Q: What does r2SCAN+U give for inverse spinel NiFe2O4 (space group Imma)?
A: The average Bader volume of Ni is 8.4 Å^3, the average Bader volume of Fe is 8.4 Å^3 and the average Bader volume of O is 11.9 Å^3.